Computed values

When Au8Ga2Ge [C2/m] is calculated with r²SCAN, the formation enthalpy is 0.0 eV atom⁻¹.
We ran r2SCAN+U on BiCuF5 [C2/c] and found that its avg. Bader vol. (Bi) is 17.0 Å3, its avg. Bader vol. (Cu) is 9.3 Å3 and its avg. Bader vol. (F) is 15.9 Å3.
When La5PSe4 [I4/mmm] is calculated with r2SCAN+rVV10, the avg. Bader vol. (La) is 23.2 Å3, the avg. Bader vol. (P) is 33.0 Å3 and the avg. Bader vol. (Se) is 32.7 Å3.
We ran r²SCAN on Nb8Ga [Fmmm] and found that its mean Bader effective charge QB of Nb is 0.09 e and its mean Bader effective charge QB of Ga is -0.75 e.
When NaCo2(SO3)2(OH)·H2O [P-1] is calculated with r2SCAN+U+rVV10 shifted to the HSE06 gap, the direct absorption edge (α = 1 μm⁻¹) is 4.79 eV, the calculated onset energy in excess of the band gap Eg is 0.30 eV, the direct absorption edge (α = 10 μm⁻¹) is 6.51 eV, the 589 nm absorption coefficient due to k-conserving transitions is 0.00 per μm and the theoretical maximum power conversion efficiency of a 0.5 μm thick solar cell from direct absorption is 0.0 %.
We ran r²SCAN on Sc2Zn16Sn [R3m] and found that its mean atomic volume is 15 Å^3/atom.
When Cu3PtO6 [R3] is calculated with r²SCAN, the ratio of bulk modulus to shear modulus is 3.09, the longitudinal sound velocity is 6.04 km/s, the speed of sound (transverse waves) is 2.87 km/s, the average speed of sound is 3.23 km/s, the Debye temperature (ΘD) is 446 K and the glass limit of κ_lat is 1.4 W/m-K.
When BaNiSi [Pnma] is calculated with r²SCAN, the DOS at EF is 0.64 per eV per atom.